Computed values

Q: What does rVV10 give for SbNS2F6 (C2/m) (at 2 GPa)?
A: The computed bandgap is 2.24 eV.

Task: estimate the SCAN result for MgTiCu4 (F-43m).
Answer: average DOS within approximately ±0.2 eV of the Fermi level 0.491 states/eV per atom

Q: What does hybrid DFT (HSE06) give for ScRhS (F-43m)?
A: The computed bandgap is 0.35 eV.

Q: What does hybrid DFT (HSE06) give for Mg4NiRh (Cmmm)?
A: The E_form is -0.34 eV per atom.